Computed values

Al2Ge2O7 in C2/c by r2SCAN meta-GGA -> ΔH<sub>f</sub> -2.47 eV/atom
orthorhombic Fe<sub>6</sub>GaB<sub>2</sub> in Immm by r2SCAN meta-GGA -> ΔH<sub>f</sub> -0.13 eV/atom
tetragonal LiCo<sub>2</sub>Ga in I4/mmm by r2SCAN meta-GGA -> ΔH<sub>f</sub> -0.04 eV/atom
Pr3Ni6Si2 in Im-3m by DFT (PBEsol) -> ΔH<sub>f</sub> -0.53 eV/atom
orthorhombic scandium vanadate (ScVO<sub>4</sub>) in Cmcm by r2SCAN meta-GGA -> ΔH<sub>f</sub> -3.12 eV/atom
CeIrGa in Pnma by r2SCAN meta-GGA -> ΔH<sub>f</sub> -0.90 eV/atom
monoclinic K<sub>2</sub>NaFeO<sub>3</sub> in C2/m by r2SCAN meta-GGA -> ΔH<sub>f</sub> -1.63 eV/atom
monoclinic BaAs<sub>2</sub>P in C2/m by r2SCAN+rVV10 -> ΔH<sub>f</sub> -0.79 eV/atom
U2Pt2In in P42/mnm, no spin by r2SCAN meta-GGA -> ΔH<sub>f</sub> -0.56 eV/atom
rhombohedral thallium monosulfide (TlS) in R-3m by r2SCAN meta-GGA -> ΔH<sub>f</sub> -0.31 eV/atom; vs lab value: TlS (I4/mcm): formation enthalpy = -52.72 kJ/mol (298 K)
hexagonal BaYPd<sub>8</sub>B<sub>2</sub> in P6/mmm by r2SCAN meta-GGA -> ΔH<sub>f</sub> -0.58 eV/atom
cubic CaSn<sub>3</sub>Te<sub>4</sub> in Pm-3m by optB86b-vdW -> ΔH<sub>f</sub> -0.65 eV/atom
rhombohedral In<sub>6</sub>Sn<sub>7</sub> in R-3m by r2SCAN+rVV10 -> ΔH<sub>f</sub> 0.15 eV/atom
tetragonal TaVO<sub>5</sub> in P4/n by r2SCAN meta-GGA -> ΔH<sub>f</sub> -2.81 eV/atom
monoclinic TiSnO<sub>4</sub> in P2/c by HSE06 hybrid DFT -> ΔH<sub>f</sub> -2.42 eV/atom
orthorhombic Mg<sub>2</sub>CdS<sub>3</sub> in Cmc2<sub>1</sub> by HSE06 hybrid DFT -> ΔH<sub>f</sub> -1.31 eV/atom